As<sub>2</sub>SSeCl<sub>2</sub> [P2<sub>1</sub>/m]
functional: PBE+D3(BJ)
mean distance from Cl to its 2 nearest neighbours: 2.671 Å

Hf<sub>2</sub>Ti<sub>2</sub>N<sub>4</sub>BrCl<sub>3</sub> [Pm]
functional: PBE+D3(BJ)
mean distance from Cl to its 2 nearest neighbours: 2.519 Å
mean distance from Br to its 2 nearest neighbours: 2.688 Å

Cd2Hg2Zn4P4Br3Cl [Fmm2]
functional: DFT-PBEsol
mean distance from Cl to its 2 nearest neighbours: 2.665 Å

HfTiN<sub>2</sub>BrCl [Pm]
functional: PBE+D3(BJ)
mean distance from Cl to its 2 nearest neighbours: 2.537 Å
mean distance from Br to its 2 nearest neighbours: 2.658 Å